Calculated properties

crystal	symmetry	theory	calculated energy gap [eV]
CsBi(SeO4)2	P-3	HSE06	4.84
Ag2TeS3	Cc	HSEsol	2.15
NbLaBa2O6	P2_1/c	r²SCAN	3.61
LiS	I4/mcm	HSE06	2.63
Cs3Ag3Bi2	I-43m	r2SCAN+rVV10	0.21
YRbTe2	P6_3/mmc	HSE06	2.04
FeNa4O3	Cm	r²SCAN	1.57
Hf2IBr3	Pmn21	r2SCAN+rVV10	0.71
WVCrO6	P4_2nm	r²SCAN	0.52
LaSrRbI6	P312	HSE06	3.87
LiPaO3	P63/mmc	r²SCAN	3.61
PtRh5Ni3	Cmmm	r²SCAN	0.00
GeSbI2	P3m1	HSE06	0.46
RbSrPt4	Cmmm	r²SCAN	0.00
FePbO3	P4mm	r2SCAN+U	0.00
BaMgC2O6	R-3m	HSE06	6.06